AlN(10-10) slab, initially bare, with Cl surface coverage of 13.0 atoms per square nanometre (simulation cell with a 0.93 nm² cross-section parallel to the surface) was studied in r2SCAN+rVV10 (remark: a rebuilt layer, which a real surface needn't reach; from a provisional projection), where its mean ICOHP per Cl–Al bond, added Cl with 1 Al neighbours equals -7.26 eV and its ICOBI_avg (Cl–Al) for added Cl with 1 Cl–Al bonds equals 0.88.
initially pristine α-Al2O3(0001) with HCl adsorbed at 10.2 nm⁻² (simulation cell with a 1.37 nm² cross-section parallel to the surface) was studied in r2SCAN+rVV10 (remark: a rebuilt layer, which a real surface needn't reach; from a provisional projection), where its mean ICOHP per Cl–Al bond, added Cl with 1 Al neighbours equals -6.97 eV and its ICOBI_avg (Cl–Al) for added Cl with 1 Cl–Al bonds equals 0.83.